crystal & symmetry & case & theory & remark & result \\
\hline
m-HfO$_2$ & - & Se incorporated on the O sublattice, oxygen site having 4 hafnium neighbours, mean distance 2.20 Å, excess of spin-up over spin-down worth 0 μB at charge +4 and 1 μB at charge +3, charge +3 relaxed to a metastable form & HISS & it has rearranged away from the named sites; one charge is never the lowest (negative U); an unsure charge correction; the host also self-traps holes; such values missed their lab check & vertical photoluminescence energy for hole capture at charge +3 0.84 eV; vertical excitation energy from the VBM to the defect level, initial charge state +4 5.38 eV \\
SiCl$_2$OC(CH$_3$)(CHC(CH$_3$)(O))* → SiClOC(CH$_3$)(CHC(CH$_3$)(O))* + Cl* on Si-terminated NiSi$_2$(111) & - & - & rev-vdW-DF2 & not checked against measurements & energy change of the surface reaction, each species adsorbed on its own -0.07 eV \\
clean Ru(0001) surface & - & etch step CH3Cl(g) → CH3 (on 3 Ru) + Cl (on 3 Ru) (CH3Cl breaking its C-Cl bond), A = 1.01 nm² per surface cell & transition-state theory on r²SCAN+rVV10 & not checked against measurements & base-10 logarithm of the forward rate per unoccupied site in s⁻¹, from the gas at 1 Torr, 250 °C 3.9; base-10 logarithm of the forward rate per unoccupied site in s⁻¹, from the gas at 1 Torr, 600 °C 3.3; log10 k$_{ads}$→TS (s⁻¹) at 25 °C, adsorbed state as reactant 3.4; log10 k$_{ads}$→TS (s⁻¹) at 250 °C, adsorbed state as reactant 7.1; log10 k$_{ads}$→TS (s⁻¹) at 600 °C, adsorbed state as reactant 9.1 \\
gas-phase dissociative ionization e⁻ + Si(NHSiMe3) → Si⁺ + NHSiMe3 + 2 e⁻ & - & - & r²SCAN-D4//ωB97X-D3(BJ) & not checked against measurements & thermochemical threshold at 0 K 12.78 eV \\
wurtzite-type ZnO with magnesium substituted on 66.7% of the cation sites & - & (0001) layer under equibiaxial strain of 0%, one Mg$_{32}$Zn$_{16}$O$_{48}$ special quasi-random cell, domain-wall-free polarity inversion through the h-BN-like layered structure & DFT (PBEsol) & the same calculation in r2SCAN+rVV10 missed its lab check; real films switch at far lower fields & intrinsic switching field from the maximum slope of the energy path, forward 19.2 MV/cm; intrinsic coercive field from max. dE/dP along the path, backward switching 18.9 MV/cm \\
bulk crystalline GaF$_3$ & R-3c & etch reaction GaF3(s) + 3 Hacac(g) → Ga(acac)3(g) + 3 HF(g) & rev-vdW-DF2//r²SCAN+rVV10 & only r2SCAN+rVV10 has a lab check's verdict & energy of the overall reaction per atom removed 1.32 eV \\
organosilicate glass (SiCOH) with CH2 as a quarter of its bridges (modelled as Si32C16O48H32) & - & reaction Si-O + H2 → Si-H + H-O of one molecule with one Si-O bond, at one 1.63 Å bond picked for a low transition state, with the attacked Si bonded to 3 O and 1 C, and the leaving O to 2 Si at an angle of 138° to the bond, with the molecule beside it, before it reacts & r²SCAN+rVV10 & the glass is a bond-switching model & attacked-Si Bader charge 3.14 e; Bader charge on the leaving O atom -1.64 e; Bader charge q of the attacking H from the incoming molecule 0.01 e; QTAIM charge of the transferred H atom -0.01 e \\
perovskite SrTiO$_3$:Ba (4 Ba_Sr per 8 f.u.) & - & one quasi-random cell, stress-free, space group Cc, pseudocubic axes a ≤ b ≤ c, single domain at 0 K and fixed strain & DFT-LDA & the same calculation in r2SCAN+rVV10 missed its lab check; functionals disagree over twofold along one direction; the cell is polar, so this may be a frozen ferroelectric's response; omits the quantum motion that keeps real SrTiO3 non-polar & smallest principal static dielectric constant ε$_s$,min 134; intermediate principal component of the diagonalized static dielectric tensor 337; highest principal value of the static permittivity tensor 426 \\
amorphous In-Ga oxide (In:Ga = 1:5) & - & O atom (bonded to 1 In and 2 Ga; 3.51 Å from the defect) at interstitial H (charge -1; as a hydroxyl; nearest metals Ga at 2.5 Å, In at 2.6 Å, Ga at 2.7 Å, Ga at 3.0 Å and Ga at 3.1 Å) & r2SCAN meta-GGA & such values missed their lab check; a learned potential made the glass; metals trap two of the electrons, and in HSE06 such forms are almost never as stable as charge +1 & ¹⁷O quadrupolar coupling constant C_Q 4.66 MHz; quadrupolar asymmetry parameter η$_Q$ 0.46 \\
beta-Ga2O3 & C2/m & C on O's site, charge -2, on the O site with 4 Ga at 1.87 to 2.07 Å, atom: Ga with 1 C at 1.92 Å and 5 O at 1.97 to 2.32 Å, 1.9 Å from the defect & r2SCAN meta-GGA & - & net Bader charge on Ga in the ground state 1.76 e; change in Ga Bader charge relative to the perfect crystal -0.24 e \\
Si at the Σ11 (113)[1-10] symmetric tilt grain boundary in bcc Mo & - & one solute atom per 0.99 nm² & RPBE & only its sign in r2SCAN was checked against measurements & free-surface minus interface segregation energy per solute atom (Rice-Wang, negative = embrittling), with the solute at its as-cleaved surface site -0.24 eV \\
interstitial C in the Ta(110) subsurface & - & C: 1.6 at./nm², strongest-binding site ≤ 2.15 Å deep & r²SCAN+rVV10 on rescaled rev-vdW-DF2 geometries & the same calculation in rev-vdW-DF2 missed its lab check on pure metals & C absorption energy relative to CH$_4$(g) − 2 H$_2$(g) (negative if exothermic) 0.04 eV; relative energy vs. surface C 0.08 eV \\
amorphous InGaZnO4 & - & O atom (neighbours Ga at 1.81 Å (which has 4 O), Ga at 1.81 Å (4 O), In at 2.46 Å (5 O); 2.62 Å from the defect) at interstitial H (charge -1; as H on metal; nearest metals In at 1.9 Å, In at 2.0 Å, Ga at 3.2 Å, Ga at 3.3 Å and Ga at 3.4 Å) & HSE06 ΔSCF on r²SCAN geometries & not checked against measurements; a learned potential made the glass; usually not the lowest form at this charge; includes a lasting rearrangement of the glass; without the cell's charged background, about 0.2 eV higher per unit of positive charge & O 1s chemical shift in binding energy, referenced to the average of all O sites in the defect-free film 0.18 eV \\
amorphous In-Ga-Zn oxide (In:Ga:Zn = 1:3:2) & - & Zn atom (neighbours O at 1.91, 1.97, 2.00 and 2.31 Å; nearest metal Ga at 2.82 Å; 2.06 Å from the defect) at an O vacancy (charge +1; the missing O was bonded to 2 Ga and 1 Zn; nearest metals Ga at 1.8 Å, Ga at 1.8 Å, Zn at 2.1 Å, Ga at 2.9 Å and Zn at 3.5 Å) & HSE06 on r²SCAN geometries & a learned potential made the glass; this form is never the stable one in HSE06 & atomic s spin population ρ$_s$ in the PAW sphere -0.001 electrons; p spin population ρ$_p$ inside the atom's PAW sphere 0.011 electrons; d-projected spin population within the atomic PAW sphere 0.012 electrons \\
the asymmetric 61.9° grain boundary (1 -5 5)/(-7 -1 1) (Σ17) in CsCl-type IrAl & - & - & r²SCAN + Landauer transport & this method missed its lab check on pure metals' clean boundaries; may not be converged & resistance–area product (RA) 9.51 fΩ m²; ⟨R⟩ for electrons impinging from the (1 $\bar{5}$ 5) grain 74.6 %; ⟨R⟩ for electrons impinging from the ($\bar{7}$ $\bar{1}$ 1) grain 75.4 %; Landauer conductance divided by cross-sectional area 0.07890 ×10¹⁵ S/m² \\
F/NH-terminated amorphous Si$_3$N$_4$ (4.3 F nm⁻², 4.3 NH nm⁻²) & - & reaction F* + aniline → NHPh* + HF, slab cell with a surface area of 1.16 nm² & ωB97M-V//r²SCAN+rVV10 & not checked against measurements; its edge-sharing tetrahedra may be unusually reactive; one patch of a glass that a learned potential made; the slab has a lower form & energy change of reaction from isolated reactants to adsorbed products 0.43 eV; ΔE$_{rxn}$ (separated reactants → separated products) 0.67 eV; desorption energy of the gaseous by-product 0.24 eV \\
an O vacancy in amorphous In-Ga-Zn oxide (In:Ga:Zn = 2:1:1) & - & 171-atom sample no. 1, Fermi level at the conduction band minimum, against ½O2 & HSE06 hybrid DFT & a learned potential made the glass; not checked against measurements; corrected for the glass's own relaxation & formation energy E^f[X^q] of the lowest-energy site, q = +2 2.09 eV \\
aqueous cleavage of the B-N bond of B(NH2)(OH)-NHB(NH2)2 (a cluster model of boron nitride) by OH⁻ & - & 3 additional explicit water molecules, 1 M etchant, associative mechanism & PBE0-D3(BJ)/SMD//B3LYP-D4 & this method missed its lab check; the change with temperature is unreliable & decadic logarithm of the Eyring–Polanyi rate per bond in s⁻¹ at 80 °C with etchant at 1 mol dm⁻³ -1.5 \\
clean Ag(111) surface & - & etch step XeF2(g) → F (on 3 Ag) + XeF (on 2 Ag) (XeF2 breaking its Xe-F bond), A = 1.15 nm² per surface cell & rev-vdW-DF2//r²SCAN+rVV10 & not checked against measurements & reaction energy from the separated reactants to the product -1.44 eV \\
the reaction acac* + CH3OH* → Hacac* + CH3O* on Ni(111) & - & Hacac: acetylacetone (enol), acac: acetylacetonate & harmonic transition-state theory on r²SCAN+rVV10//rev-vdW-DF2 & the same calculation in rev-vdW-DF2 missed its lab check on barriers & lg(k$_f$/s⁻¹) at 200 °C, site-normalised, unit coverages 11.8; lg(k$_f$/s⁻¹) at 300 °C, site-normalised, unit coverages 11.8; lg(k$_f$/s⁻¹) at 400 °C, site-normalised, unit coverages 11.9; log10 k$_b$ (s⁻¹ per site, unit coverages) at 300 °C 11.5 \\
RuO$_4$ & #218 & - & r²SCAN+rVV10//rev-vdW-DF2 & not checked against measurements & Δ$_f$G at T = 200 °C, harmonic, referenced to Ru(s) + O$_2$(g) at p(O$_2$) = 1 bar -0.362 eV atom⁻¹; Δ$_f$G at T = 300 °C, harmonic, referenced to Ru(s) + O$_2$(g) at p(O$_2$) = 1 bar -0.301 eV atom⁻¹; Δ$_f$G at T = 400 °C, harmonic, referenced to Ru(s) + O$_2$(g) at p(O$_2$) = 1 bar -0.241 eV atom⁻¹ \\
clean Cu(111) surface & - & Br atom (bonded to B, and to Cu of the surface; one of 3 alike) of intact adsorbed BBr3, 1.14 nm⁻² coverage & r²SCAN ΔSCF on r²SCAN+rVV10 geometries & not checked against measurements; at best metastable, as a reacted form is lower & Br 3d5/2 binding energy shift relative to Br bonded to B in gas-phase BBr$_3$ (work function of the adsorbate-free surface added) -2.52 eV; Br 3d5/2 binding-energy shift excluding final-state relaxation, relative to Br bound to B in gaseous BBr$_3$ and aligned to the vacuum level by adding the adsorbate-free work function 0.31 eV; Br 3d5/2 BE shift due to final-state effects, referenced to Br bound to B in BBr$_3$ vapor (WF of the adsorbate-free surface added to the BE) -2.83 eV \\
N-terminated rock-salt TaN(111) / C54 TiSi2(001) junction & - & bottom-to-top sequence, commensurate at 7:3 surface unit cells, largest strain 0.3%, close-packed rows of consecutive crystals misoriented by 18°, indexed with a < b < c & PBEsol+SOC + Landauer transport & the same calculation in r2SCAN missed its lab check on sharp joins of pure metals; an idealized interface & resistance–area product (RA) 3.35 fΩ m²; mean electron reflectivity (incidence from the lower TaN) 86.2 %; mean electron reflection probability, upper TiSi$_2$ side 59.6 %; Landauer conductance divided by cross-sectional area 0.2177 ×10¹⁵ S/m² \\
aqueous conversion of [Cu(C6H5O)(H2O)5]⁺ (octahedral, doublet, ligand bound by 1 phenolic O) to [Cu(C6H5O)(H2O)4]⁺ (square pyramidal, doublet, ligand bound by 1 phenolic O) & - & balanced by liquid water; ligand, in any protonation state: phenolate & LC-ωPBE-D3(BJ)/SMD//B3LYP-D4 with no outer waters & not checked against measurements & Gibbs energy change under standard-state conditions at 25 °C -5.1 kJ/mol \\
a-Ga-Zn-O (cation ratio Ga:Zn = 1:1) & - & O atom (bonded to 1 Ga and 2 Zn; 3.70 Å from the defect) at interstitial H (charge -1; as H on metal; nearest metals Zn at 1.7 Å, Zn at 1.8 Å, Ga at 2.5 Å, Zn at 3.1 Å and Ga at 3.3 Å) & r2SCAN meta-GGA & such values missed their lab check; a learned potential made the glass; usually not the lowest form at this charge & ¹⁷O quadrupolar coupling constant C_Q 3.75 MHz; quadrupolar asymmetry parameter η$_Q$ 0.69 \\
Si(100)-(2×1), with one Cl on each dimer atom versus amorphous SiO2 with 4.1 OH per nm² & - & initial uptake of HfCl4 after the inhibitor (dimethylamino)trimethylsilane (100 Pa; a layer with a one-molecule gap in each cell wherever it stays), precursor at 10 Pa & transition-state theory on rev-vdW-DF2//r²SCAN+rVV10 (no better than guessing on published processes) & this method missed its lab check on sticking probabilities; first steps on ideal surfaces, not a film's selectivity; one patch of a glass that a learned potential made; the limits are for a further step that takes 1 s or no time; the slab has a lower form; this approach missed its lab check on selectivity; uptake on Cl-terminated Si is rough; uptake on SiO2 may be too high & log10 relative uptake rate (Cl-terminated Si vs. SiO$_2$, 150 °C, lower limit) -36.0; log10 relative uptake rate (Cl-terminated Si vs. SiO$_2$, 250 °C, lower limit) -31.3; upper bound on log₁₀[r$_{uptake}$(Cl-terminated Si)/r$_{uptake}$(SiO$_2$)] at T = 150 °C -26.2; upper bound on log₁₀[r$_{uptake}$(Cl-terminated Si)/r$_{uptake}$(SiO$_2$)] at T = 250 °C -21.3 \\
gas-phase reaction InCl2(O2CH) → InCl2 + O2CH & - & - & r²SCAN-D4//PBE0-D3(BJ) & not checked against measurements & enthalpy of bond dissociation at 298 K 354.1 kJ/mol \\
ilmenite-type SrTiO3 & - & stress-free & r²SCAN+rVV10 & not checked against measurements; the ilmenite-type cell's phonons weren't tested & ΔE vs. perovskite 705.5 meV per formula unit \\
amorphous mixed oxide of indium, gallium and zinc in the atomic proportions 4:2:3 & - & O atom (bonded to 2 In, 1 Ga and 1 Zn; 3.08 Å from the defect) at interstitial H (charge -1; as H on metal; nearest metals In at 1.8 Å, Zn at 1.8 Å, Ga at 2.8 Å, In at 2.9 Å and Zn at 3.0 Å) & LAK on r²SCAN geometries & such values missed their lab check; a learned potential made the glass; usually not the lowest form at this charge & ¹⁷O quadrupolar coupling constant C_Q 2.14 MHz \\
dissociation of Si$_3$H$_8$* into SiH$_3$SiH$_2$SiH$_2$* and H* on Si-terminated hexagonal MoSi$_2$(10$\bar{1}$1) & - & - & harmonic transition-state theory on rev-vdW-DF2 & this method missed its lab check on barriers; a bond is so stretched that an adsorbate may be little more than its pieces; the saddle has no imaginary mode on a rigid slab; the saddle is mainly another motion than the bond's breaking & log10 k$_b$ (s⁻¹ per site, unit coverages) at 300 °C 0.4 \\
the gas-phase silylation SiH3N(CH3)2 + SiH4 → Si2H6 + HN(CH3)2 & - & - & PBE0-D3(BJ)//ωB97X-D3(BJ) & not checked against measurements & ΔH of reaction at 298 K 35.8 kJ/mol \\
WO$_2$F_ads → WO$_2$_ads + F_ads on silicon-terminated tetragonal WSi$_2$(112) & - & - & harmonic transition-state theory on rev-vdW-DF2 & this method missed its lab check on barriers; the surface itself rearranges & log10 k$_b$ (s⁻¹ per site, unit coverages) at 300 °C 3.3 \\